Simulation summary

crystal	symmetry	theory	result
cubic ZnTa2N4	Fd-3m, No. 227	r2SCAN	DOS effective mass m_d* of the conduction band 0.37 mₑ; effective density of states at the conduction band edge at 300 K 5.7e+18 cm^-3; energy difference between the first and second conduction bands 0.00 eV; effective mass of a hole (m*_h) 0.58 mₑ; density of states effective mass of holes 1.0 mₑ; effective density of states for holes at T = 300 K 2.6e+19 cm^-3
monoclinic Y2Mo3Ge4	P21/c, No. 14	r2SCAN	nearest-neighbour Mo–Ge distance 2.56 Å; nearest-neighbour Y–Ge distance 2.85 Å